{"compound": "1T-TiS2", "space_group": "P-3m1", "system": "under +1% of biaxial strain in the (0001) plane", "method": "LDA (VWN)", "calculated gap between filled and empty levels [eV]": 0.000}